Calculated properties

C₈H₅NiS₅ in P2₁ by DFT (PBEsol) (remark: doubtful: the gap is so narrow that the bands may be crossed or inverted) → calculated E_gap 0.03 eV
Ni₅PdPt₄ in P4/mmm by PBEsol+DMFT → highest long-lived on-site d-electron moment in the paramagnetic (PM) phase 0.399 μ_B, largest instantaneous d-electron local moment 1.070 μ_B, m*/m_band 1.710
MgLa2FeO6 in C2/m by r2SCAN meta-GGA (remark: doubtful) → magnetization M 0.20 μB per atom
ordered Hf₀.₇₅Ti₀.₂₅P in P6̄m2, P-6m2 order with 50% unlike pairs by PET-OMAD-S (machine-learned potential) → heat of formation -1.35 eV per atom
CoCu₅Pt in Cm by DFT-LDA → magnetization M 0.22 μB per atom
Al₃Pu in Pm3̄m by DFT-LDA → mean atomic volume 18.1 Å^3/atom
HfO₂ in P4₂/nmc by PBEsol+SOC (remark: doubtful) → directional harmonic mean hole mass ⟨1/mh*⟩⁻¹ 1.670 m_0
Hf2C in P-3m1 by DFT-LDA (remark: doubtful: it includes the strain energy of another functional's geometry) → heat of formation -0.69 eV per atom
CdGa₄P₄Se in Cm by DFT (PBEsol) (remark: doubtful: it relaxed to a cell whose proportions differ from the given one's by over 8%) → mean atomic volume 21.4 Å^3/atom
AsCd₆Cs₃P₅Rb₃ in P31m, -2.25% uniaxial strain along [1-100] by r2SCAN meta-GGA → mean atomic volume 31.5 Å^3/atom
VNb2Cr2N5 in Imm2 by r2SCAN meta-GGA → magnetization M 0.61 μB per atom
ordered Cd₀.₅Hg₀.₅S in Pna2₁, -1.5% biaxial strain in the (001) plane by PBEsol+D3(BJ) → calculated E_gap 0.22 eV
Fe₂Mn₃Ni₂Ru in R3m by PET-OMat-S (machine-learned potential) → heat of formation 0.07 eV per atom
Ga₂SSeTe in Cc by r2SCAN meta-GGA → conduction-band effective mass 0.40 m_0
face-centered cubic Xe by rSCAN → conduction-band effective mass 0.39 m_0
NaHg2GaS4 in I-42m by SOGGA → directional harmonic mean hole mass ⟨1/mh*⟩⁻¹ 0.332 m_0
Hf2Ag2ZnF14 in C2/m by mBEEF (remark: doubtful: it includes the strain energy of another functional's geometry) → heat of formation -2.95 eV per atom
As₄Fe₄LiU in Cmmm by PET-OMat-S (machine-learned potential) → K0 106 GPa
CdSnBr6 in P3 by DFT (PBEsol) → conduction-band effective mass 0.36 m_0
Pb₃Te₄Zn in P4̄3m by LAK (remark: doubtful: it includes the strain energy of another functional's geometry) → heat of formation -0.35 eV per atom
CdHfO₃ in R3̄ by HSE06+BSE → refractive index at 589 nm including excitonic effects 2.188
ordered Ga₀.₇₅Al₀.₂₅Se₀.₇₅S₀.₂₅ in P3m1, +0.75% biaxial strain in the (0001) plane by HSE06+D3 (remark: doubtful: two programs disagree under rev-vdW-DF2) → cell parameter along the c axis 32.57 angstrom
SrCu2SiS4 in I-4 by PET-OMat-S (machine-learned potential) → ΔE vs. I4̄2m order 111.5 meV/atom
ordered Ba₀.₅Sr₀.₅RhO₃ in P3m1, +3.6% biaxial strain in the (0001) plane by DFT (PBEsol) → density of states within about 0.2 eV of the Fermi energy 0.597 states/eV per atom, strain-induced change in total energy 14.81 meV/atom, mean in-plane stress σ∥ (positive = tensile) 4.563 GPa
Co₅Sb₅V₄ in I4̄, -1% biaxial strain in the (100) plane by DFT (PBEsol) → mean atomic volume 16.3 Å^3/atom
MgPt₂Zr₃ in P4/mmm by DFT-LDA (remark: doubtful: it includes the strain energy of another functional's geometry) → heat of formation -0.60 eV per atom
Pb3Nb2SnO9 in P-3m1 by r2SCAN meta-GGA → mean atomic volume 13.5 Å^3/atom
VW₃ in Immm, -2.4% biaxial strain in the (010) plane by DFT-LDA → density of states within about 0.2 eV of the Fermi energy 0.423 states/eV per atom, average Fermi velocity 7.097 10⁵ m/s
C₂Ge₃ in I4̄m2, at 4 GPa by r2SCAN+rVV10 → density of states within about 0.2 eV of the Fermi energy 0.293 states/eV per atom
CdGeO₃ in R3̄c, on the lattice of ZnGeO3 by optB86b-vdW → conduction-band effective mass 0.23 m_0
LaNiSiSn in Cmcm, +5.4% shear strain between [100] and [010] by r2SCAN meta-GGA → density of states within about 0.2 eV of the Fermi energy 0.397 states/eV per atom, strain-induced change in total energy 7.649 meV/atom, τ 2.272 GPa
Al₂B₃Ga₂Sb₇ in R3m by MACE-MPA-0 (machine-learned potential) → shear modulus (VRH average) 27.41 GPa, Hill Young's modulus EH 71.97 GPa, C11 98.76 GPa, C12 41.43 GPa, C13 44.40 GPa, C33 123.1 GPa